Calculated properties

formula & space group & system & theory & remark & result & expt. \\
\hline
Ba2ZrPbO6 & Fm-3m & +0.5% uniaxial strain along [111] & DFT-PBEsol & without LO-TO splitting & highest Γ-point phonon frequency 744 cm-1 & - \\
YPt$_{3}$B & P4mm, no. 99 & - & DFT-PBEsol & - & density of states N(E) averaged over approximately E$_{F}$ ± 0.2 eV 0.182 states/eV per atom; Voigt–Reuss–Hill shear modulus 63.35 GPa; E$_{VRH}$ 172.2 GPa; elastic constant C$_{11}$ 281.2 GPa; elastic constant C$_{12}$ 167.1 GPa; elastic constant C$_{13}$ 164.4 GPa & - \\
Ba2CdWO6 & I4/m & at 4 GPa & N12-SX & - & theoretical lowest direct bandgap 5.038 eV & - \\
ilmenite-type SnTiO3 & R-3 & - & PET-OMat-S (machine-learned potential) & - & volume 15.8 A^3/atom & - \\
Pd$_{3}$Cu$_{2}$ & R$\bar{3}$m, no. 166 & under an applied pressure of 8 GPa & DFT-HSE06 & - & volume 13.3 A^3/atom & - \\
In2S3 & C2/m & - & DFT-HSE06 & - & theoretical lowest direct bandgap 1.916 eV & In2S3 (β, tetragonal, spinel type, I41/amd): smallest direct gap 2.03 eV \\
In$_{3}$Ge & I4/mmm, no. 139 & - & DFT-r2SCAN & - & heat of formation 0.17 eV per atom & - \\
Sc2SeTe & R-3m & - & DFT (LDA) & - & density of states N(E) averaged over approximately E$_{F}$ ± 0.2 eV 0.548 states/eV per atom; Fermi velocity averaged over the Fermi surface 3.451 10⁵ m/s & - \\